Simulation summary

Calculations on an O atom (neighbours Ga at 1.85 Å (which has 4 O), Zn at 2.03 Å (4 O), Zn at 2.07 Å (4 O), Zn at 2.09 Å (4 O)) in InGaZnO4 quenched into the amorphous state at 3 K ps⁻¹ (defect-free, quenched sample 4, 1 eV broadening, energy scale calibrated to ZnO's measured peak) with LAK with a full core hole on r2SCAN geometries (remark: such values missed their lab check; a learned potential made the glass) yield an O K-edge XANES onset energy at σ = 0.25 Mb of 532.52 eV, a centroid energy of the O K-edge absorption spectrum between 528 and 548 eV of 538.36 eV and a X-ray energy at which the O K-edge absorption has its only peak of 534.9 eV.